{"formula": "B2 KI", "xc": "DFT-PBE", "arithmetic mean of the Voigt and Reuss shear moduli [GPa]": 5.26, "E_VRH [GPa]": 13.84, "elastic stiffness coefficient c11 [GPa]": 31.23, "elastic stiffness coefficient c12 [GPa]": 3.09, "elastic stiffness coefficient c44 [GPa]": 2.33, "lab value": "KI (Fm-3m): shear modulus 6.21 GPa, Young's modulus 14 GPa"}
{"formula": "Al₂CTe", "sg": "R3m, #160", "xc": "DFT-PBEsol", "a-axis length [Å]": 3.623, "c-axis length [Å]": 19.99, "ρ [g/cm³]": 4.242, "nearest-neighbor distance averaged over all atoms [Å]": 2.142, "shortest Al nearest-neighbour distance [Å]": 1.934, "longest Al–X distance (X = first-shell neighbor) [Å]": 2.110}
{"formula": "h-BN", "case": "uniaxially strained by -1.6% along [1-100]", "xc": "rVV10", "strain averaged over the two transverse directions [%]": 0.122}
{"formula": "ordered V₃Ge₀.₅Si₀.₅", "sg": "Pm-3, #200", "case": "uniaxially strained by -1% along [001]", "xc": "DFT-PBE", "volume [A^3/atom]": 13.2}